Computed values

DFT-PBEsol run on Zr2VN3 (space group P-3m1), (10-10) slab, 8.1 Å slab (remark: doubtful) finished: electron work function = 3.4 eV
DFT-PBE run on Na2Se, thin (110)-oriented layer, thickness ~10 Å, Ag replacing the outermost Na atoms finished: avg. NN distance rNN = 2.780 Å, vertical height h between the lowest and highest atoms = 7.111 Å, distance from a substituent to the closest unsubstituted atom of the slab = 2.690 Å